DFT results

## HfScZn2 (P4/mmm, No. 123), neutral zinc-on-hafnium antisite (ZnHf), 32-atom supercell, elemental reference states
r2SCAN+SOC results
remark: doubtful: it includes the strain energy of another functional's geometry
formation energy: 0.55 eV

## CsCu3S2 (P-3m1), neutral Cu-on-S antisite, 36-atom cell, from the pure elements
r2SCAN+rVV10 results
formation energy: 4.95 eV

## Ga6N5As (Cm), neutral N vacancy (site 4 of 5), 24-atom cell, from the pure elements
PBEsol results
formation energy: 2.90 eV

## AlHfMn4 (F-43m, No. 216), neutral vacancy on the hafnium sublattice (VHf), 24-atom host supercell
mBEEF results
remark: doubtful
net spin magnetic moment per cell: 17.11 μB

## Al3Ge2O14SbSr3 (P321, No. 150), sodium-for-strontium substitution (NaSr), 1 out of 6
optB88-vdW results
remark: doubtful: it includes the strain energy of another functional's geometry
ΔE_sub: 5.69 eV

## LTO CuLa2O4, hafnium-for-copper substitution (HfCu), 1 out of 4
r²SCAN results
lattice parameter a: 5.614 angstrom
cell length b: 12.90 angstrom
c-axis lattice parameter: 5.754 angstrom
mean dopant-site bond length (CN = 4): 2.045 angstrom
volumetric strain based on volume per atom: 9.184 %

## Au2RhY (P4/mmm, No. 123), lutetium-for-yttrium substitution (LuY), 1 out of 8
PBEsol results
DOS near E_F (about ±0.4 eV): 0.171 states/eV per atom

## Ag4BiIn2Sb (Amm2, No. 38)
r²SCAN results
mean atomic volume: 22.7 Å3/atom

## GaMg2N4Sb (Pmn2_1, No. 31)
HSE06 results
computed largest spacing between adjacent energy levels near the Fermi level: 2.648 eV
computed HOMO-LUMO gap: 2.648 eV

## Ti5Sb (Cmmm)
SCAN+rVV10 results
DOS near E_F (about ±0.2 eV): 1.099 states/eV per atom

## MgS3Zn2 (Cmc2_1, No. 36), (100) surface plane, t_film = 5.8 Å
r²SCAN results
ionization potential (IP): 6.83 eV

## Pt<sub>2</sub>Sn<sub>3</sub> (P6<sub>3</sub>/mmc), Re replacing Sn (6-fold site), doped with 4.17% rhenium
r²SCAN results
DOS near E_F (about ±0.4 eV): 0.295 states/eV per atom
spin polarization near the Fermi level: 2.55 %
net spin magnetic moment per cell: 1.678 μB
maximum local spin moment: 1.651 μB

## BPd2 (Pnnm, No. 58), (010) surface plane, t_film = 12.7 Å
r²SCAN results
average nearest-neighbor distance ⟨d_NN⟩: 2.091 angstrom
film thickness measured between the outermost atomic centers: 11.47 angstrom
min. internuclear distance: 2.055 angstrom

## pyrite-type O2Pb (Pa-3, No. 205)
r²SCAN results
formation energy per atom: -0.93 eV atom⁻¹
experimental value: O2Pb (P42/mnm): formation enthalpy -66.3 kcal/mol (298 K)

## Ca3IrSn3 (C2/m, No. 12)
PBEsol results
DOS near E_F (about ±0.4 eV): 0.446 states/eV per atom

## AuTe4Y5 (I4/m, No. 87)
PBEsol results
remark: without LO-TO splitting
highest Γ-point phonon frequency: 178 cm^-1